Crystal, Space group, System, Functional, Remark, Highest-frequency Γ mode without LO–TO splitting [cm^-1]
Cd4SSe3, Pm, +0.8% biaxial strain in the (001) plane, HSE06, without LO-TO splitting, 257
Al4 B1 P5, No. 160, -, r2SCAN, without LO-TO splitting, 711
L12 TiAl3, No. 221, +3% [110]/[001] shear strain, r2SCAN, without LO-TO splitting, 368
La2Ge2Se, R-3m, -, PET-OMAD-S (machine-learned potential), without LO-TO splitting, 201
Ca1 Ir1 Ru1 Si2, No. 119, lattice parameters set to CaIrRuGe2 values, PET-OMAD-S (machine-learned potential), without LO-TO splitting, 362
Co2FeAl, Fm-3m, -3% biaxial strain in the (001) plane, PBEsol, without LO-TO splitting, 377
C6 Si5 Sn1, No. 157, -, PET-MAD-S 1.6 (machine-learned potential), without LO-TO splitting, 855
Ag1 Ti1, No. 51, -, HSE06, without LO-TO splitting, 218